First-principles data

compound & space group & case & theory & remark & result \\
\hline
bare β-Ga2O3(010) & - & F atom (bonded to Mo; F-Mo 1.81 Å; one of 2 alike) of intact adsorbed MoF6, coverage 0.73 per nm² & r2SCAN on r2SCAN+rVV10 geometries & the surface is metastable, as it has a lower form; partly dissociated, with a bond stretched by over 18%; at best metastable, as a reacted form is lower; a bond of the surface opens; less sure, as electrons probably drifted into a level that the hole pulls down & q$_{Bader}$(F) with the core hole (hole charge included) 0.06 e; core-hole-induced increase in the adsorbate's Bader electron count (overestimates CT) 0.36 \\
clean (10$\bar{1}$0)-oriented GaN surface & - & F atom (bonded to C; one of 6 alike) of intact adsorbed hexafluoroacetylacetone (enol), coverage 1.01 per nm² & r2SCAN on r2SCAN+rVV10 geometries & at best metastable, as a reacted form is lower & ground-state q$_{Bader}$(F) -0.66 e; q$_{Bader}$(F) with the core hole (hole charge included) 0.07 e; core-hole-induced increase in the adsorbate's Bader electron count (overestimates CT) 0.20; spread of initial-state F 1s binding-energy shifts over like sites (maximum minus minimum) 0.57 eV \\
clean (10$\bar{1}$0)-oriented AlN surface & - & F atom (bonded to C, and to Al of the surface) of intact adsorbed hexafluorobutadiene, coverage 1.08 per nm² & r2SCAN on r2SCAN+rVV10 geometries & at best metastable, as a reacted form is lower & ground-state q$_{Bader}$(F) -0.72 e; q$_{Bader}$(F) with the core hole (hole charge included) -0.03 e; core-hole-induced increase in the adsorbate's Bader electron count (overestimates CT) 0.19 \\
clean Al(111) & - & F atom (in F4W; bonded to W) of the adsorbed product of the step WF5* → WF4* + F* (earlier: WF6 dissociates at its bond to F), coverage 0.91 per nm² & r2SCAN on r2SCAN+rVV10 geometries & not fully relaxed in its magnetic state; may be in another magnetic state; the product may have lower forms & ground-state q$_{Bader}$(F) -0.65 e; q$_{Bader}$(F) with the core hole (hole charge included) 0.00 e; core-hole-induced increase in the adsorbate's Bader electron count (overestimates CT) 0.72 \\
hydroxylated wurtzite ZnO(10$\bar{1}$0) with 3.0 terminal OH, 3.0 bridging OH and 3.0 H$_{2}$O per nm² & - & F atom (in F5W; bonded to W; accepting an H bond from O; one of 4 alike) of the adsorbed product of the step O-H* + WF6 → O-WF5* + HF, coverage 0.75 per nm² & r2SCAN on r2SCAN+rVV10 geometries & the product may have lower forms & ground-state q$_{Bader}$(F) -0.66 e; spread of initial-state F 1s binding-energy shifts over like sites (maximum minus minimum) 0.47 eV \\
vanadium mononitride (VN) & P$\bar{6}$m2 & fluorine trapped by the vanadium vacancy, F next to 2 V and 4 N & r2SCAN meta-GGA & - & net Bader charge of fluorine -0.64 e; V$_{Bader}$(F) 7.6 Å3 \\
hydroxyl-covered m-HfO$_{2}$($\bar{1}$11) with terminal OH at 2.3/nm², bridging OH at 2.3/nm² and H$_{2}$O at 2.3/nm² & - & F atom (bonded to Mo, and to Hf of the surface; accepting an H bond from O; F-Mo 2.01 Å, F-surface Hf 2.40 Å) of intact adsorbed MoF6, coverage 0.76 per nm² & r2SCAN on r2SCAN+rVV10 geometries & a bond of the surface opens & ground-state q$_{Bader}$(F) -0.69 e; q$_{Bader}$(F) with the core hole (hole charge included) -0.03 e; core-hole-induced increase in the adsorbate's Bader electron count (overestimates CT) 0.24 \\
magnesia (MgO) & - & defect pair of substitutional fluorine on the oxygen site and substitutional lithium on the magnesium site ($\mathrm{F_{O}}$–$\mathrm{Li_{Mg}}$), charge 0, atom: F with 5 Mg at 2.12 to 2.19 Å and 1 Li at 2.34 Å, part of the defect & r2SCAN meta-GGA & - & F Bader charge q (ground state) -0.93 e \\